Calculated properties

* Ba2Pd in P-3m1: r2SCAN+rVV10 calculated density 4.61 g cm⁻³, formation energy with respect to competing phases 19 meV per atom, cohesive energy (E_coh) 3.36 eV atom⁻¹, N(E_F) 0.51 per eV per atom
* CeFe₂Si₂ in I4/mmm, no. 139: DFT (r2SCAN) calculated density 6.34 g cm⁻³, cohesive energy (E_coh) 5.03 eV atom⁻¹, N(E_F) 0.86 per eV per atom
* CaLa₂MnO in P4/mmm, no. 123: DFT (r2SCAN) calculated density 5.18 g cm⁻³, formation energy with respect to competing phases 136 meV per atom, cohesive energy (E_coh) 4.36 eV atom⁻¹, N(E_F) 0.72 per eV per atom
* scheelite-type barium tungstate in I4₁/a, no. 88: DFT (r2SCAN) calculated density 6.33 g cm⁻³, formation energy with respect to competing phases -91 meV per atom, cohesive energy (E_coh) 6.44 eV atom⁻¹; vs experiment: density 6.35 g/cm³ (tetragonal)
* Be₃Sc₂O₃(BO₃)₂ in P3, no. 143: DFT (r2SCAN) calculated density 3.20 g cm⁻³, formation energy with respect to competing phases 128 meV per atom, cohesive energy (E_coh) 6.62 eV atom⁻¹
* TaPt₂Zn in I4/mmm, no. 139: DFT (r2SCAN) calculated density 17.25 g cm⁻³, formation energy with respect to competing phases 92 meV per atom, cohesive energy (E_coh) 5.78 eV atom⁻¹, N(E_F) 0.62 per eV per atom
* Cs₄Fe₃O₆(O₂)₃ in P-1, no. 2: r2SCAN+U calculated density 3.91 g cm⁻³, formation energy with respect to competing phases 52 meV per atom, N(E_F) 0.28 per eV per atom
* NH₄H₂PO₂ in Cmme, no. 67: r2SCAN+D4 calculated density 1.69 g cm⁻³, formation energy with respect to competing phases 21 meV per atom; vs experiment: density 1.634 g/cm³ (298 K)